Computed values

HSE06 hybrid DFT run on LiLa(CN2)2 [P21/m] finished: net spin moment = 0.00 μB/atom
r2SCAN+rVV10 run on kesterite Cu2CdSnS4 finished: net spin moment = 0.00 μB/atom
r2SCAN meta-GGA run on TiRh3 [Pm-3m] finished: crystal density = 10.62 g cm⁻³, E_coh = 5.92 eV/atom, N(E_F) = 0.825 per eV per atom; vs lab value: density = 10.51 g/cm³
r2SCAN meta-GGA run on Tc-Fe compound TcFe4 [Fmmm], (110) facet finished: E_surf = 2.61 J m⁻²